| Crystal | Case | Method | Remark | Initial-state O 1s core-level binding energy shift relative to the O average in the defect-free film [eV] | O 1s BE shift (initial state only, same atom, defective minus pristine) [eV] |
|---|---|---|---|---|---|
| amorphous InGaZnO4 quenched at 270 K/ps | O atom (bonded to 1 In and 2 Ga; 2.87 Å from the defect) at interstitial H (charge -1; as H on metal; nearest metals Ga at 1.6 Å, Ga at 2.3 Å, In at 2.5 Å, Ga at 3.0 Å and Ga at 3.2 Å) | r2SCAN | not checked against measurements; a learned potential made the glass; usually not the lowest form at this charge; without the cell's charged background, about 0.2 eV higher per unit of positive charge; with the core hole its sign may differ | 0.35 | 0.23 |